First-principles data

TiVC (space group R3m, rhombohedral) by rVV10 → density of states within about 0.2 eV of the Fermi energy 0.897 states/eV per atom, average v_F 2.616 10⁵ m/s
YMoN3 (space group Ama2), (100) surface, 5.6 Å film by HSE06 hybrid DFT → ionization potential 4.84 eV
MnPt₃Cu (space group Cmcm, orthorhombic) by SevenNet-l3i5 (machine-learned potential) (remark: not the ground state) → V/N 14.1 Å³ per atom
(001) NiSeS surface (space group P2₁3, cubic), film 8.5 angstroms in thickness by PBEsol+DMFT → highest long-lived on-site d-electron moment in the paramagnetic (PM) phase 0.482 μB, largest instantaneous d-shell magnetic moment 1.110 μB, quasiparticle mass enhancement 1/Z 1.718
ZrS₂ (space group R3̄m, rhombohedral), isolated sheet, layer count 2 by HSE06+D3 → cleavage energy E_cl 0.23 J/m^2
SrMg2O3 (space group Immm), (100) surface, 6.7 Å film by r2SCAN+D3(BJ)-ATM → EA 1.81 eV
CaYCu₂Ge₂ (space group P3̄m1, trigonal) by WC → density of states within about 0.2 eV of the Fermi energy 0.511 states/eV per atom
(112̄0) BaPdNiGa surface (space group R3m, rhombohedral), film 4.3 angstroms in thickness by MGGAC → vacuum work function 3.39 eV